[r2SCAN+rVV10] amorphous WO3 with 4.1 OH per nm² (a model of tungsten's native oxide), carrying the product of O-H* + Ru(EtCp)2 → O-Ru(EtCp)* + EtCpH, reaction Ru(EtCp)* + H2 → RuH(EtCp)* + H* (with that H on an atom that held the fragment), 1.46 nm² cell (remark: may be too low, as electrons probably enter the slab's coarsely sampled conduction band; one patch of a glass that a learned potential made): interatomic distance across the newly formed H–O bond in the relaxed product = 0.97 angstrom, interatomic distance across the newly formed Ru–H bond in the relaxed product = 1.59 angstrom
[r2SCAN+rVV10] SiOCH, modeled as methylated amorphous SiO₂ with 2.8 Si-CH₃ and 1.4 OH per nm², reaction O-H* + benzaldehyde → O-(benzaldehyde·H)*, 1.45 nm² supercell (remark: one patch of a glass that a learned potential made; the slab may have a lower form): interatomic distance across the newly formed H–O bond in the relaxed product = 0.96 angstrom, interatomic distance across the newly formed C–O bond in the relaxed product = 1.44 angstrom
[r2SCAN+rVV10] AlN(0001) with its topmost Al atoms 75% NH₂-capped and 25% NH₃-capped, following MoOCl₄ chemisorption via N-H* + MoOCl₄ → N-MoOCl₃* + HCl, reaction MoOCl3* + H2 → MoHCl3(OH)*, 1.00 nm² supercell (remark: the polar slab has an unscreened field; the precursor's own reaction is doubtful; the reference surface relaxed to a lower form): interatomic distance across the newly formed H–O bond in the relaxed product = 0.97 angstrom, interatomic distance across the newly formed Mo–H bond in the relaxed product = 1.62 angstrom
[r2SCAN+rVV10] hydroxylated monoclinic ZrO₂(1̄11) with 4.5 bridging OH nm⁻², reaction AcOH → OAc* + H* (by O-H scission; AcOH = acetic acid), 1.33 nm² supercell: interatomic distance across the newly formed H–O bond in the relaxed product = 0.97 angstrom, interatomic distance across the newly formed O–Zr bond in the relaxed product = 2.27 angstrom